At the r2SCAN level, Sn3BaO4 [P-62c] shows a root mean square atomic displacement (Ba, ∥ c, 298 K) of 0.091 angstrom, a u_rms of Ba perpendicular to c at 298 K of 0.108 angstrom, a root mean square atomic displacement (Sn, ∥ c, 298 K) of 0.083 angstrom, a u_rms of Sn perpendicular to c at 298 K of 0.101 angstrom, a root mean square atomic displacement (O, ∥ c, 298 K) of 0.100 angstrom and a u_rms of O perpendicular to c at 298 K of 0.118 angstrom.